DFT results

1. TiCr2S6 [C2/m], +0.75% uniaxial strain along [010]: rVV10 atomic volume 18.3 Å³ per atom
2. LaVMnP2 [I-4m2]: r2SCAN meta-GGA (remark: doubtful) E_f -1.12 eV/atom
3. Zr2WS2Se4 [P3m1]: r²SCAN+rVV10 E_f -1.18 eV/atom
4. Fe3Co3Ni [I4mm], +2.4% biaxial strain in the (110) plane: r2SCAN meta-GGA lattice strain perpendicular to the (110) planes -4.177 %
5. Fe3Pt [Pm-3n], spins parallel: AM05 near-Fermi-level density of states (DOS, window half-width ≈ 0.2 eV) 0.972 states/eV per atom, spin polarization near the Fermi level -56.87 %, maximum spin magnetic moment on a single atom 2.654 μ_B [measured: Fe3Pt (ordered fcc, Pm-3m): ordered moment = 2.7 μB (for Fe)]
6. SrCu3InTe4 [Ama2]: SevenNet-l3i5 (machine-learned potential) bulk modulus B0 37 GPa
7. FePdS2 [P-6m2]: HSE06 hybrid DFT calculated Eg 0.00 eV
8. MnCoZn6 [Fm-3m]: MACE-MPA-0 (machine-learned potential) isotropic aggregate VP 4.568 km/s, transverse elastic wave velocity in the polycrystal 2.425 km/s, Debye characteristic temperature from elastic data 338.8 K
9. Zr3Ge4 [Cmcm], +2% biaxial strain in the (100) plane, other dimensions held: r2SCAN meta-GGA near-Fermi-level density of states (DOS, window half-width ≈ 0.4 eV) 0.408 states/eV per atom, strain energy per atom 11.58 meV atom⁻¹, direction-averaged in-plane stress σip (positive for tension) 4.868 GPa
10. ordered Ba0.5Sr0.5PbSe2 [P2/m]: HSE06 hybrid DFT atomic volume 31.6 Å³ per atom
11. BaTlO6I [P312]: HSE06 hybrid DFT bulk modulus B0 80 GPa
12. Ta5VPd2 [P-4m2]: r2SCAN meta-GGA atomic volume 16.8 Å³ per atom
13. Na2MnSnSe4 [I-4], +2.4% uniaxial strain along [001]: HSE06 hybrid DFT maximum spin magnetic moment on a single atom 4.412 μ_B
14. Hf4MoIr3 [I4/mmm]: MS1 atomic volume 17.1 Å³ per atom
15. MgCN2 (magnesium carbodiimide) [R-3m], -1.5% biaxial strain in the (11-20) plane: r2SCAN meta-GGA calculated lowest direct band-gap energy E_dir 5.130 eV
16. SiBr3 [R-3], on the lattice of SiI3: PBEsol+D3 (remark: doubtful) hole conductivity effective mass (directional harmonic mean) 2.347 m0
17. MgAg2ZrSe4 [I-4], on the lattice of MgAg2TiSe4: HSE12s bulk modulus B0 59 GPa
18. Ta5VRhNi [P1]: optPBE-vdW calculated Eg 0.00 eV
19. Y2Zr2S7 [C2/m]: DFT (PBEsol) (remark: doubtful) conduction-band effective mass 1.04 m0
20. Cd5HgSTe5 [Pmm2]: MACE-MPA-0 (machine-learned potential) E_f -0.45 eV/atom
21. GeSb4S7 [P-3m1]: HSE06 hybrid DFT calculated Eg 0.78 eV
22. CaMgIn2Al [I-4m2]: MACE-MPA-0 (machine-learned potential) atomic volume 25.8 Å³ per atom
23. RbAlS2 [C2/c]: DFT (PBEsol) extinction coefficient at 193 nm 1.580
24. ordered Mg0.8Zn0.2Se0.2Te0.8 [Cm], +2.25% biaxial strain in the (001) plane, other dimensions held: r2SCAN meta-GGA conduction-band effective mass 0.19 m0